formula, case, theory, remark, adsorption energy relative to that on the clean surface (positive = destabilized) [eV]
Al(C2H5)3 adsorbed on Al-terminated θ-CuAl2(001) precovered with 1.1 acac per nm², "1.83 nm² cell, acac: acetylacetonate", RPBE//rev-vdW-DF2, the same calculation in rev-vdW-DF2 missed its lab check on clean surfaces; the surface itself rearranges; it may split as it lands; the clean surface's cell may differ in width, -0.01
MoCp(CO)2(NO) adsorbed on Mo(110) precovered with 11.4 O per nm², 1.75 nm² cell, r2SCAN+rVV10//rev-vdW-DF2, "the same calculation in rev-vdW-DF2 missed its lab check on clean surfaces; the layer rearranges into a higher form than its reference, and a lower one may exist; an adsorbed state may be short-lived; it may split as it lands; the layer has a lower arrangement that the search missed", 3.19
"PF3* on P-precovered Ir(111), 5.0 P nm⁻²", slab cell with a surface area of 1.61 nm², optB88-vdW//rev-vdW-DF2, "the same calculation in rev-vdW-DF2 missed its lab check on clean surfaces; the surface itself rearranges; the layer rearranges into a higher form than its reference, and a lower one may exist; the clean surface's cell may differ in width", 0.54
"RuCl2(CO)* on O-precovered Ru(0001), 9.8 O nm⁻²", slab cell with a surface area of 1.02 nm², rev-vdW-DF2, "this method missed its lab check on clean surfaces; the layer rearranges into a higher form than its reference, and a lower one may exist; an adsorbed state may be short-lived", 1.65